First-principles data

ωB97X-D3(BJ) predicts that the gas-phase protolysis MoH2(EtCp)2 + HI → MoH2(EtCp)I + EtCpH (EtCpH: 1-ethylcyclopentadiene) has a r(Mo–C) of the reacting bond in the first reactant of 2.22 Å, a first-reactant Mayer bond order for the Mo–C bond that undergoes reaction of 2.37, a q(Mo) (Hirshfeld, reactant 1) of 0.35 e, a length of the hydrogen–iodine bond that reacts in the second reactant of 1.61 Å and a Mayer bond order of the reacting H-I bond in the second reactant of 0.99.

ωB97X-D3(BJ) gives the transition state of the gas-phase reaction MoH2Cp2 + Si(OH)(NH2)3 → MoH2(OSi(NH2)3)Cp + CpH (singlet path; second reactant: a molecular model of a silanol on nitride; surface modeled: silicon nitride) (remark: another of the model's groups binds in the highest saddle, which may lie too low) a breaking Mo–C bond length of 2.77 Å, a Mayer bond order of the breaking Mo–C bond of 0.58 and a Mayer bond order of the breaking H–O bond of 0.39.

ωB97X-D3(BJ) gives the product complex of the gas-phase reaction MoH2Cp2 + SiH(NH2)3 → MoH3Cp + Si(NH2)3(cyclo[CHCHCHCHCH]) (singlet; second reactant: a molecular model of a hydride on nitride; surface modeled: silicon nitride) a Mo-C bond length (bond that breaks during the reaction) of 2.23 Å, a Mo–C Mayer BO (bond cleaved in the reaction) of 2.52, a Si-H bond length (bond that breaks during the reaction) of 2.64 Å, a Si–H Mayer BO (bond cleaved in the reaction) of 0.00, a distance between the Mo and H atoms that become bonded in the reaction of 1.66 Å and a Mayer bond order of the Mo–H bond formed in the reaction of 0.84.

ωB97X-D3(BJ) predicts that the reactant complex of the gas-phase reaction MoH2Cp2 + Si(CH3)(OSiH3)3 → MoH2(CH3)Cp + Si(OSiH3)3(cyclo[CHCHCHCHCH]) (singlet; second reactant: a molecular model of a methyl; surface modeled: a low-k organosilicate) has a Mo-C bond length (bond that breaks during the reaction) of 2.22 Å, a Mo–C Mayer BO (bond cleaved in the reaction) of 2.48, a Si-C bond length (bond that breaks during the reaction) of 1.84 Å, a Si–C Mayer BO (bond cleaved in the reaction) of 1.22, a distance between the Mo and C atoms that become bonded in the reaction of 4.25 Å and a Mayer bond order of the Mo–C bond formed in the reaction of 0.00.